## a-InZnO (In:Zn = 1:3), Zn atom (bonded to 4 O; to 5 O without the defect; 3.48 Å from the defect) at an O vacancy with one H 3.0 Å away (charge -1; as H on metal; the missing O was bonded to 1 In and 3 Zn; the metals nearest to the vacant site are Zn at 1.4 Å, Zn at 1.5 Å, In at 2.1 Å, Zn at 2.5 Å and Zn at 3.2 Å)
DFT-r2SCAN results
remark: such values missed their lab check; a learned potential made the glass; it may ionize in a larger cell; metals trap two of the electrons, and in HSE06 such forms are almost never as stable as charge +1
quadrupole coupling C_Q of ⁶⁷Zn: 31.0 MHz
field-gradient asymmetry η: 0.38

## a-InZnO (In:Zn = 1:2), Zn atom (bonded to 4 O at 1.95 to 1.99 Å) (the higher in coupling of 2 such), melt-quench model no. 7, without defects
DFT-r2SCAN results
remark: such values missed their lab check; a learned potential made the glass
quadrupole coupling C_Q of ⁶⁷Zn: 21.6 MHz
field-gradient asymmetry η: 0.06

## amorphous In-Ga-Zn oxide (In:Ga:Zn = 5:1:6), Zn atom (bonded to 4 O at 1.89 to 2.07 Å), defect-free, quenched sample 7
HSE06 on r²SCAN geometries results
remark: such values missed their lab check; a learned potential made the glass
quadrupole coupling C_Q of ⁶⁷Zn: -18.1 MHz

## amorphous In-Ga-Zn oxide (In:Ga:Zn = 1:1:4), Zn atom (with a share of the trapped electrons; neighbours O at 1.95, 2.00 and 2.15 Å; nearest metal In at 2.72 Å; 1.75 Å from the defect) at an O vacancy (charge 0; the missing O was bonded to 2 In and 2 Zn; nearest metals In at 1.5 Å, Zn at 1.8 Å, Zn at 2.2 Å, Ga at 3.0 Å and In at 3.1 Å)
DFT-r2SCAN results
remark: such values missed their lab check; a learned potential made the glass
quadrupole coupling C_Q of ⁶⁷Zn: 17.6 MHz
field-gradient asymmetry η: 0.09